Simulation summary

Al$_{3}$Pd$_{2}$ (space group P$\bar{3}$m1, No. 164) by r²SCAN (remark: not checked against measurements) => area-normalised bulk conductance in the ballistic limit ([1$\bar{1}$00] direction, 300 K) 0.548 ×10¹⁵ S/m²
HfO$_{4}$Zr (space group Pc, No. 7), Rh at the Hf position, spin state with total moment 1 μB for defect charge 0 and 0 μB for defect charge -1 by HSE06 => E(0/-) - E$_{VBM}$ 1.91 eV, E$_{CBM}$ - E(0/-) 3.71 eV
amorphous phase of In-Ga-Zn-O with 5:1:6 cation stoichiometry, Zn atom (bonded to 5 O; to 4 O without the defect; 3.97 Å from the defect) at interstitial H (charge -1; as H on metal; nearest metals Zn at 1.7 Å, In at 1.9 Å, Zn at 2.2 Å, Zn at 3.3 Å and Zn at 3.3 Å) by r²SCAN (remark: not checked against measurements; a learned potential made the glass; usually not the lowest form at this charge; without the cell's charged background, about 0.2 eV higher per unit of positive charge; with the core hole its sign may differ) => initial-state Zn 1s core-level shift (CLS) from the mean Zn binding energy in the defect-free film -0.11 eV, Zn 1s binding energy shift in the initial-state approximation, relative to the same atom without the defect -0.25 eV
low-density non-crystalline InGaZnO$_{4}$ (mass density 5.24 g/cm³), Zn atom (neighbours O at 1.91, 1.95 and 2.13 Å; H at 1.68 Å; nearest metal Zn at 2.85 Å; 1.68 Å from the defect) at an O vacancy holding one H (charge 0; as H on metal; the missing O was bonded to 1 In and 2 Zn; nearest metals Zn at 1.6 Å, Zn at 2.0 Å, In at 2.1 Å, Zn at 3.8 Å and In at 4.0 Å) by r²SCAN (remark: a learned potential made the glass; it may ionize in a larger cell; this form is never the stable one in HSE06) => s-orbital spin population in the atom's PAW sphere 0.018 electrons, n$_{p}$↑ − n$_{p}$↓ within the atomic PAW sphere 0.019 electrons, n$_{d}$↑ − n$_{d}$↓ in the atom's PAW sphere 0.004 electrons